Q: What does DFT (r2SCAN) give for La$_{3}$RuPt$_{2}$ [P4/mmm]?
A: The N(E$_{F}$) is 0.45 per eV per atom.

Task: estimate the r2SCAN+rVV10 result for Co$_{3}$PdTe$_{8}$ [C2/m].
Answer: calculated SOC-corrected band gap 0.00 eV

Task: estimate the DFT (r2SCAN) result for Y$_{2}$RuSnC [P4/mmm].
Answer: Fermi-level density of states g(E$_{F}$) in the presence of SOC 0.44 per eV per atom

Q: What does DFT (r2SCAN) give for LiTlPdO$_{4}$ [Imma]?
A: The average volume of lithium atoms by Bader partitioning is 3.9 Å3, the average volume of thallium atoms by Bader partitioning is 16.4 Å3, the average volume of palladium atoms by Bader partitioning is 11.0 Å3 and the average volume of oxygen atoms by Bader partitioning is 15.0 Å3.